Calculated properties

cadmium bismuth chloride Cd$_2$BiCl in R3m, rhombohedral
functional: PBE+D3(BJ)
formation energy: -0.22 eV/atom

WMoCrN3 in R32
functional: BLYP
remark: doubtful: it includes the strain energy of another functional's geometry
formation energy: -0.42 eV/atom

Hf2 O8 Si1 Zr1 in R3m, rhombohedral
functional: SevenNet-0 (machine-learned potential)
formation energy: -2.97 eV/atom

Zn2PI in P-6m2
functional: PET-OMAD-S (machine-learned potential)
formation energy: -0.14 eV/atom

B2 N1 P1 in P-6m2, hexagonal
functional: PET-MAD-S 1.6+D3(BJ) (machine-learned potential)
formation energy: 0.11 eV/atom

Zn-Al compound Zn$_2$Al$_5$ in C2/m, monoclinic
functional: MACE-MPA-0 (machine-learned potential)
formation energy: 0.02 eV/atom

Nb4AsP3 in P1
functional: r²SCAN
remark: doubtful: it includes the strain energy of another functional's geometry
formation energy: -1.02 eV/atom

Li-Ir-Zn compound LiIrZn$_2$ in Fm-3m, cubic
functional: GGA-PBEsol
formation energy: -0.32 eV/atom

niobium zirconium oxide Nb$_2$ZrO$_6$ in Immm, orthorhombic
functional: SevenNet-0 (machine-learned potential)
formation energy: -2.64 eV/atom

potassium bismuth tin oxide KBiSn$_2$O$_6$ in P4/mmm, tetragonal
functional: GGA-PBEsol
formation energy: -1.56 eV/atom

HfZrTi2S8 in C222
functional: RPBE
remark: doubtful: it includes the strain energy of another functional's geometry
formation energy: -1.21 eV/atom

Al3 Ir1 Nb1 Ru4 Ti1 in Amm2, orthorhombic
functional: GGA-PBE
remark: doubtful: it includes the strain energy of another functional's geometry
formation energy: -0.67 eV/atom